First-principles data

Q: What does rev-vdW-DF2 give for a bilayer of WSSe (S-W-Se from the bottom) on WSSe (Se-W-S from the bottom) in AbA AbA stacking (at +2% biaxial strain, sites lettered from the bottom, anions in capitals) (remark: not checked against measurements; sensitive to the choice of valence shells)?
A: The energy relative to AbA BcB stacking is 80.42 meV per unit cell and the interlayer spacing between the facing atomic planes is 3.630 Å.